Computed values

oxidation of the In–As bond in the InAs cluster model In(OH)2(H2O)-AsH2 by H2O2 in aqueous solution, 3 further explicit waters, etchant at 1 mol/L, multistep oxidation
functional: ωB97M-V/SMD//B3LYP-D4
remark: this method missed its lab check; includes the metal's uptake of water; the metal may hold too few waters
electronic energy of the intermediate relative to the separated reactants (with the bond whole and no new group other than water on the metal after the oxidant has split): -328.7 kJ/mol
electronic energy of the second transition state relative to the separated reactants (In-As breaks): -329.6 kJ/mol